- InGaZnO4 (amorphous, quench rate = 270 K/ps), O atom (bonded to 1 Ga and 2 Zn; 3.48 Å from the defect) at interstitial H (charge -1; as a hydroxyl; nearest metals Zn at 2.4 Å, Zn at 2.5 Å, In at 2.7 Å, In at 2.8 Å and Ga at 3.2 Å): r2SCAN (remark: not checked against measurements; a learned potential made the glass; metals trap two of the electrons, and in HSE06 such forms are almost never as stable as charge +1; without the cell's charged background, about 0.2 eV higher per unit of positive charge; with the core hole its sign may differ) initial-state O 1s core-level shift (CLS) from the mean O binding energy in the defect-free film -0.47 eV, change in the atom's initial-state O 1s binding energy on introducing the defect -0.64 eV